First-principles data

SevenNet-l3i5 (machine-learned potential) predicts that CoPtNiAl3 (Amm2) (remark: without LO-TO splitting) has a highest phonon wavenumber at q = 0 (without LO–TO splitting) of 374 1/cm.

PBE predicts that zinc blende GaAs has an a-axis lattice constant of 5.744 Å. In the lab, GaAs (F-43m) shows a = 5.65 Å (300 K).

r2SCAN gives a neutral Pd-on-Se antisite in PdSeS (P21/c) (24-atom cell, from the pure elements) (remark: doubtful: it includes the strain energy of another functional's geometry) an E_form of 1.49 eV.

PBEsol gives a (10-10)-oriented surface of Ag2In3 (P-3m1) (12.2 Å slab) a work function Φ of 4.23 eV.